Simulation summary

[r2SCAN+rVV10//rev-vdW-DF2] HN(CH3)2 adsorbed on Mo(110) (remark: the same calculation in rev-vdW-DF2 missed its lab check on binding energies): ΔG of adsorption at 200 °C and a pressure of 10 Pa, harmonic adsorbate model = -0.16 eV, ΔG of adsorption at 300 °C and a pressure of 10 Pa, harmonic adsorbate model = 0.09 eV, ΔG of adsorption at 400 °C and a pressure of 10 Pa, harmonic adsorbate model = 0.34 eV